DFT results

Formula  Space group  Method  Theoretical band gap [eV]  observed
barium calcium carbonate (BaCa(CO3)2)  R32  DD-r2SCANH with spin-orbit coupling  8.5  -
IrBO3  R-3c  HSE06  3.6  -
SrMg2WN4  I-42m  HSE06  4.1  -
KPd3Pb2  P6mm  PBEsol  0.0  -
orthorhombic strontium stannate  Pnma  HSE06  3.5  optical gap = 4.06 eV (perovskite)
Rb2MoO3(SeO3)  R3m  GW (G₀W₀@r2SCAN)  4.9  -
BaAl2Te4  I422  G0W0 with spin-orbit coupling  2.6  -
CuHgAlCl6  C2  HSE06  3.8  -